tetragonal Zr2RuRh (space group P4/mmm, No. 123)
functional: r2SCAN meta-GGA
stiffness matrix element C11: 255 GPa
stiffness matrix element C12: 142 GPa
stiffness matrix element C13: 144 GPa
stiffness matrix element C33: 269 GPa
stiffness matrix element C44: 55.0 GPa
stiffness matrix element C66: 27.1 GPa

orthorhombic AuBi (space group Cmcm, No. 63)
functional: r2SCAN meta-GGA
remark: elastically unstable
stiffness matrix element C11: 105 GPa
stiffness matrix element C12: 65.6 GPa
stiffness matrix element C13: 82.8 GPa
stiffness matrix element C22: 134 GPa
stiffness matrix element C23: 79.0 GPa
stiffness matrix element C33: 104 GPa

monoclinic Y5S7 (space group C2/m, No. 12)
functional: r2SCAN meta-GGA
stiffness matrix element C11: 132 GPa
stiffness matrix element C12: 53.5 GPa
stiffness matrix element C13: 59.1 GPa
stiffness matrix element C22: 159 GPa
stiffness matrix element C23: 44.3 GPa
stiffness matrix element C33: 133 GPa

Sr2Ca3Mg (space group Cmmm)
functional: r2SCAN meta-GGA
stiffness matrix element C44: 14.2 GPa
stiffness matrix element C55: 16.3 GPa
stiffness matrix element C66: 8.2 GPa

MgNi2-type NbZn2
functional: r2SCAN meta-GGA
stiffness matrix element C11: 282 GPa
stiffness matrix element C12: 86.7 GPa
stiffness matrix element C13: 96.0 GPa
stiffness matrix element C33: 282 GPa
stiffness matrix element C44: 95.3 GPa

orthorhombic NiPt2Zn (space group Cmmm, No. 65)
functional: r2SCAN meta-GGA
stiffness matrix element C44: 113 GPa
stiffness matrix element C55: 67.9 GPa
stiffness matrix element C66: 109 GPa

rhombohedral Sc3Se4 (space group R-3m, No. 166)
functional: r2SCAN+rVV10
stiffness matrix element C11: 112 GPa
stiffness matrix element C12: 29.0 GPa
stiffness matrix element C13: 18.6 GPa
stiffness matrix element C33: 52.9 GPa
stiffness matrix element C44: 9.4 GPa
stiffness matrix element C14: -0.3 GPa

CaMnTi(PO4)3 (space group Cc)
functional: r2SCAN+U
stiffness matrix element C44: 61.2 GPa
stiffness matrix element C55: 20.6 GPa
stiffness matrix element C66: 37.0 GPa
stiffness matrix element C15: 8.4 GPa
stiffness matrix element C25: 1.6 GPa
stiffness matrix element C35: 3.9 GPa

triclinic Co4Ni7Ir (space group P-1, No. 2)
functional: r2SCAN meta-GGA
stiffness matrix element C24: -3.7 GPa
stiffness matrix element C25: 45.0 GPa
stiffness matrix element C26: 0.0 GPa
stiffness matrix element C34: 2.7 GPa
stiffness matrix element C35: 11.5 GPa
stiffness matrix element C36: 4.6 GPa

Sr2CuFeO3S (space group P4/nmm)
functional: r2SCAN meta-GGA
stiffness matrix element C11: 179 GPa
stiffness matrix element C12: 84.1 GPa
stiffness matrix element C13: 63.2 GPa
stiffness matrix element C33: 144 GPa
stiffness matrix element C44: 55.5 GPa
stiffness matrix element C66: 72.7 GPa

monoclinic Sr3PdZn (space group P2_1/m, No. 11)
functional: r2SCAN meta-GGA
stiffness matrix element C46: -2.5 GPa

monoclinic Ca3Ge2P4 (space group P2_1/c, No. 14)
functional: r2SCAN meta-GGA
stiffness matrix element C46: 6.3 GPa

triclinic barium germanate (BaGeO3) (space group P-1, No. 2)
functional: r2SCAN meta-GGA
stiffness matrix element C44: 21.5 GPa
stiffness matrix element C55: 15.6 GPa
stiffness matrix element C66: 18.5 GPa
stiffness matrix element C14: -3.9 GPa
stiffness matrix element C15: 9.4 GPa
stiffness matrix element C16: -3.4 GPa

monoclinic palladium sulfite (PdSO3) (space group P2_1/m, No. 11)
functional: r2SCAN+rVV10
stiffness matrix element C46: -5.3 GPa

triclinic Na3SrB5O10 (space group P-1, No. 2)
functional: r2SCAN meta-GGA
stiffness matrix element C24: 6.6 GPa
stiffness matrix element C25: 8.2 GPa
stiffness matrix element C26: -3.6 GPa
stiffness matrix element C34: 15.3 GPa
stiffness matrix element C35: 17.8 GPa
stiffness matrix element C36: 11.5 GPa

tetragonal AgRh2F11 (space group I4/mcm, No. 140)
functional: r2SCAN meta-GGA
stiffness matrix element C11: 70.4 GPa
stiffness matrix element C12: 38.7 GPa
stiffness matrix element C13: 19.5 GPa
stiffness matrix element C33: 56.7 GPa
stiffness matrix element C44: 2.2 GPa
stiffness matrix element C66: 27.6 GPa